DFT results

A Ta atom (in Cl4Ta; bonded to 4 Cl, and to O of the surface) of the adsorbed product of the step O-H* + TaCl5 → O-TaCl4* + HCl on amorphous Ta2O5 with 4.7 OH per nm² (coverage 0.79 per nm²) was studied in r2SCAN+rVV10 (remark: one small patch, and a learned potential made the glass; the surface is metastable, as it has a lower form; the product may have lower forms), where its shortest bond length Ta-Cl equals 2.30 Å, its longest bond length Ta-Cl equals 2.40 Å, its bond length Ta-O (to the surface) equals 1.77 Å and its height above the adsorbate-free surface's top heavy atom equals 0.2 Å.